DFT results

Calculations on Cs2RbPF6 (space group Fm-3m) with SOGGA yield a volume of 19.8 Å³/atom.
Calculations on antiperovskite Sc<sub>3</sub>TlC with PBEsol yield a volume of 18.3 Å³/atom.
Calculations on ScGaWO6 (space group P-31c) with HSE06 yield a volume of 10.8 Å³/atom.
Calculations on monoclinic ZrTiN<sub>2</sub> (space group #12) with PET-OMat-S (machine-learned potential) yield a volume of 10.9 Å³/atom.
Calculations on FeCo5Ge2 (space group I4/mmm) with MACE-MPA-0 (machine-learned potential) yield a volume of 11.5 Å³/atom.
Calculations on rhombohedral Sc<sub>2</sub>Rh<sub>3</sub>In<sub>2</sub> (space group #166) with HSE06 yield a volume of 18.2 Å³/atom.
Calculations on BaScGa (space group P4/nmm) with r2SCAN yield a volume of 30.9 Å³/atom.
With HSE03, we obtain for orthorhombic Si<sub>7</sub>C (space group #25) (uniaxial strain ε = -0.8% along [100]) a volume of 17.1 Å³/atom.